Computed values

At the rev-vdW-DF2 level, an ordered monolayer of the thiol C7H8S (R-SH → RS* + ½ H2, R = benzyl) on pristine (110) face of RuAl (areal density 3.99 nm⁻², 2-molecule supercell) (remark: this kind of calculation missed its lab check; r2SCAN+rVV10's magnetism here may be an artefact; such tilts were far too large) shows a mean tilt of the tails from the surface normal of 37.5 degrees. At the HISS + one-dimensional multiphonon theory with HSE06 coupling level, Ba on Zr's site in monoclinic ZrO2 in P21/c (net spin 1 μB at charge -1 and 0 μB at charge -2) (remark: one charge is never the lowest (negative U); such values missed their lab check badly, and real capture can be far faster) shows a direct multiphonon capture cross-section at 300 K (electron capture at charge -1) of 1.6e-24 cm². According to r2SCAN+rVV10, polar orthorhombic (Pca21) HfO2 with Al on 12.5% of the cation sites and compensating vacancies on 3.12% of the O sites ((001) film at 0% biaxial strain, one quasi-random Hf28Al4O62 cell, uniform polarization reversal with the polar and spacer layers swapping roles) (remark: not checked against measurements; a more distorted form of the stress-free polar phase is lower) has a switching barrier of 16.4 meV per formula unit, an energy of the reversed state relative to the start, with the dopants left in place of -20.9 meV per formula unit and a spontaneous polarization (half the charge switched along c) of 30.5 μC/cm². At the r²SCAN level, InGaZnO4 (R3m) with Br on 6.25% of the O sites (3.1×10²¹ cm⁻³) (crystal with Ga and Zn in separate layers, periodic array of neutral dopants, site beside 1 Ga and 3 Zn, at the undoped r2SCAN lattice, site symmetry 3m) (remark: not checked against measurements; the structure may be peculiar to so small a cell) shows a lattice strain along c if the cell were freed of 3.992 %, a lattice strain perpendicular to c if the cell were freed of 0.992 %, a linear lattice strain per dopant density of 6.50 Å³ and a calculated change in the band gap from the dopants' lattice strain alone of -0.281 eV. At the r²SCAN level, an In atom (bonded to 5 O and 1 H; to 5 O without the defect; 1.98 Å from the defect) at interstitial H (charge -1; as H on metal; nearest metals In at 1.9 Å, In at 2.0 Å, In at 2.8 Å, In at 3.3 Å and In at 3.6 Å) in amorphous In2O3 (a-In2O3) (remark: such values missed their lab check, which had only other elements; a learned potential made the glass; usually not the lowest form at this charge) shows a quadrupole coupling C_Q of ¹¹⁵In of -136 MHz and a field-gradient asymmetry η of 0.68. According to rev-vdW-DF2, the loss of one H atom from adsorbed NH3 to the Ir(100) surface, leaving NH2* and H* (remark: not checked against measurements) has a reaction energy (each species adsorbed separately) of -0.35 eV. At the DD-PBE0 on HSE06 geometries level, Co on Si's site in Si2N2O in Cmc21 (charge -2, spin 3/2, about C1 symmetry, nucleus: N with 2 Si at 1.64 to 1.65 Å and 1 Co at 1.95 Å, 1.95 Å from the atom with the most spin) shows an isotropic ¹⁴N hyperfine coupling a of 3.52 MHz, an axial ¹⁴N hyperfine coupling b (A∥ = a + 2b) of 0.77 MHz, a quadrupole coupling eQVzz/h of ¹⁴N of 1.15 MHz and a net spin on the atom (in its Voronoi cell) of 0.047 electrons. At the PBEsol ΔSCF on r2SCAN+rVV10 geometries level, an F atom (bonded to C; 2.3 Å above the adsorbate-free surface's top heavy atom; one of 3 alike) of intact adsorbed hexafluoroacetylacetone (enol) on bare GaAs(110) (coverage 0.74 per nm²) (remark: not checked against measurements) shows a core-level F 1s binding-energy shift (relative to F bonded to C in gaseous Hhfac, a mean over 3 such atoms) of -1.94 eV. At the PBEsol level, the Co solute atom at the (0001) surface of Ru in P6_3/mmc ((01-19) vicinal, no reconstruction, step B (close-packed, triangular microfacet), alternating A/B steps, average terrace width 10.5 Å, first-layer Co_Ru at mid-terrace, 1 Co/8.1 Å of step) shows a magnetic moment of Co of 1.2 μB. At the RPBE level, Sn substituting for Ni at the (011) twin boundary in MnP-type NiSi (one solute atom per 0.66 nm²) (remark: not checked against measurements) shows a Rice-Wang change in the work of separation per solute atom (negative if embrittling) (solute left where the cleavage finds it) of -2.60 eV. At the ωB97M-V//ωB97X-D3(BJ) level, gaseous ScCp2H (name: bis(cyclopentadienyl)hydridoscandium) shows a change in the cation's energy on relaxing from the neutral's geometry (the cation is rearranged) of -1.70 eV. According to r2SCAN molecular dynamics, the recoil ejection of Al from the surface of bare Al(100) surface (Al given 12.36 eV along the outward surface normal, 12 Al-Al bonds to the rest of the surface, Δz = 2.03 Å below the highest atom, 1.27 nm² cell, 0 K, single run) has a kinetic energy of the Al along the normal (at 118.74 fs) of 1.63 eV and a kinetic energy of the Al along the normal (at 135.32 fs) of 1.29 eV. At the r²SCAN level, the N_O–H_i center in monoclinic Ga2O3 (at the O site with 3 Ga neighbors (average distance 1.87 Å), spin moment 1 μB in the +1 charge state and 0 μB in the 0 charge state, with the 0 charge state in a metastable structure) (remark: one charge is never the lowest (negative U); such values missed their lab check) shows a relaxation energy (charge +1, from the geometry of charge 0) of 1.01 eV, a Huang Rhys factor (charge +1, from the geometry of charge 0) of 22, an effective phonon energy (charge +1, along the +1/0 configuration coordinate) of 40 meV, a relaxation energy (charge 0, from the geometry of charge +1) of 1.03 eV, a Huang Rhys factor (charge 0, from the geometry of charge +1) of 21 and an effective phonon energy (charge 0, along the +1/0 configuration coordinate) of 42 meV. At the transition-state theory with Eckart tunneling on ωB97M-V//ωB97X-D3(BJ) level, the gas-phase ligand exchange W((CH3)3CN)2(N(CH3)2)2 + Si2H6 → WH((CH3)3CN)2(N(CH3)2) + CH3N(CH3)SiH2SiH3 (remark: not checked against measurements) shows a log10 of the reaction probability per collision (100 °C, high-pressure limit) of -13.4, a log10 of the reaction probability per collision (200 °C, high-pressure limit) of -12.1, a log10 of the reaction probability per collision (300 °C, high-pressure limit) of -11.2 and a log10 of the reaction probability per collision (400 °C, high-pressure limit) of -10.6. According to r2SCAN+rVV10, substitutional vanadium on the Cd site in wurtzite CdS in P6_3mc has a distance from the V atom to its nearest neighbour, S (charge 0) of 2.41 Å and a displacement of the V atom from the lattice site (charge 0) of 0.13 Å. According to r2SCAN on HSE06 geometries, the B_Mg–V_Mg center in B1 MgO (charge 0, spin 1/2, about Cs symmetry, nucleus: O with 6 Mg at 2.08 to 2.14 Å, 2.95 Å from the atom with the most spin, mean of 2 alike) (remark: HSE06, which gave the structure, may spread the hole too far; in a test radical the isotropic part was over 25% off the all-electron value) has an isotropic ¹⁷O hyperfine coupling a of -4.98 MHz and an axial ¹⁷O hyperfine coupling b (A∥ = a + 2b) of -6.90 MHz.